Simulation summary

Na2PtH6 (Fm-3m), magnesium atom occupying a sodium lattice site (Mg_Na) by HSE06 => transition level above valence band (+1/0) 4.48 eV, transition level below conduction band (+1/0) 0.13 eV
barium metaniobate (Pbam), barium-site vacancy (V_Ba) by HSE06 => transition level above valence band (+2/+1) 0.68 eV, transition level below conduction band (+2/+1) 3.40 eV
calcium hydroxychloride (P6_3mc), calcium interstitial (Ca_i) by HSE06 (remark: further charges may be stable) => transition level above valence band (+2/0) 4.50 eV, transition level below conduction band (+2/0) 2.39 eV
sulvanite Cu3VS4 (P-43m), nitrogen atom occupying a sulfur lattice site (N_S) by r2SCAN with HSE06 band edges (remark: further charges may be stable) => transition level above valence band (0/-1) 0.91 eV, transition level below conduction band (0/-1) 1.13 eV